Calculations on Au (space group Fm-3m) with PET-OMat-S (machine-learned potential) yield a bulk modulus K of 131 GPa. Experimentally, it has a bulk modulus of 173.2 GPa (fcc, 293 K).
Calculations on AgCu₄Al₅ (space group C2/m) (+3.6% strain applied along the [010] axis) with PBE yield an average volume per atom of 15.1 Å³ per atom.
With PBE, we obtain for LaNaOS (space group P4/nmm) an electron effective mass of 0.39 m₀.
With MACE-MPA-0 (machine-learned potential), we obtain for GeGa₂Te₄ (space group I4̄m2) (under 4 GPa) an average volume per atom of 25.9 Å³ per atom.
With MACE-MPA-0 (machine-learned potential), we obtain for IrNiCu (space group P3m1) a shear modulus (VRH average) of 96.27 GPa, an E_Hill of 252.3 GPa, a c11 of 399.8 GPa, a c12 of 182.1 GPa, a c13 of 118.5 GPa and a c33 of 368.7 GPa.
Calculations on Zn₂SSe (space group P4̄m2) with PBE yield an average volume per atom of 21.8 Å³ per atom.
Calculations on GaRu₂Al (space group Fm3̄m) with PET-OMat-S (machine-learned potential) yield a bulk modulus K of 198 GPa.
Calculations on Pd₃PtSe₄S₄ (space group P1̄) ((001) biaxial strain, ε = +1.5%) with PBEsol yield a lattice constant a of 5.642 angstrom, a unit-cell parameter b of 5.770 angstrom, a lattice parameter c of 7.331 angstrom, a density of 6.674 g/cm³, a mean nearest-neighbor separation of 2.297 angstrom and a minimum first-shell distance around S of 2.101 angstrom.
Calculations on MnP-type PdSn ((100) biaxial strain, ε = -2%) with r2SCAN yield a DOS within ~0.2 eV of EF of 0.232 states/eV per atom and a mean in-plane stress (negative in compression) of -2.156 GPa.
Calculations on Na3VO4 (space group I-42m) (+2.4% biaxial strain in the (001) plane, other dimensions held) with PBE yield a calculated band gap of 3.76 eV.
Calculations on InB7N8 (space group Cmm2) (at 4 GPa) with LDA yield a calculated minimum direct energy gap of 2.535 eV.
With r2SCAN, we obtain for B2 cobalt aluminide (space group Pm3̄m) an average volume per atom of 11.2 Å³ per atom.
Calculations on In₂GaN₂As (space group Imm2) with MACE-MPA-0 (machine-learned potential) yield an average volume per atom of 18.0 Å³ per atom.
With BLYP, we obtain for MgZnSn2O6 (space group R3) a calculated minimum direct energy gap of 1.515 eV.
Calculations on Zn₂SeTe (space group P3m1) with WC yield a mh* (harmonic average over directions) of 0.191 m₀.
With EAM (force field), we obtain for W₃Mo₂ (space group Fmmm) ((001) biaxial strain, ε = -2%) an average volume per atom of 15.4 Å³ per atom.